Simulation summary

## reaction Ru(dmbd)(CO)3* → Ru(CH3C(CH)C(CH2)CH3)(CO)3* + H* on Ru(10-15), dmbd: 2,3-dimethylbutadiene
RPBE//rev-vdW-DF2 results
remark: this method puts whole depositions too far uphill
reaction energy (each species adsorbed separately): -1.38 eV

## the reaction Mo(CO)6* → Mo(CO)5* + CO* on Mo(321)
RPBE//rev-vdW-DF2 results
remark: this method puts whole depositions too far uphill
reaction energy (each species adsorbed separately): -0.91 eV

## amorphous SiO2 with 4.1 OH per nm², reaction O-H* + Mo(PhEt)2 → O-Mo(PhEt)(PhEt·H)* (Mo(PhEt)2 = bis(ethylbenzene)molybdenum) at a full inhibitor layer of acetic acid (bound by AcOH + OH* → C2H3O2* + H2O; 3.4 per nm²), less one molecule per cell,, 1.45 nm² cell
rev-vdW-DF2//r2SCAN+rVV10 results
remark: not checked against measurements; one patch of a glass that a learned potential made; the slab has a lower form
reaction energy (from the separated reactants to the adsorbed products): 0.75 eV